Simulation summary

KO$_{3}$ (potassium ozonide) [#4] by LDA (remark: doubtful: differences from other cells or methods may come from unequal k-meshes, smearings or other settings; without LO-TO splitting) → top zone-centre optical mode 1076 cm⁻¹
MgHg$_{2}$Zn$_{3}$Te$_{6}$ [#156], ε_[0001] = -1.2%, uniaxial by vdW-DF3-opt1 → average volume per atom 31.2 Å^3/atom
Ca$_{2}$ZnGa [#225] by PBEsol+D3 (remark: without LO-TO splitting) → top zone-centre optical mode 200 cm⁻¹
Sr$_{2}$Ag$_{3}$In [#8], under an applied pressure of 2 GPa by HSEsol+SOC → electronic density of states near the Fermi level (within about 0.2 eV) 0.473 states/eV per atom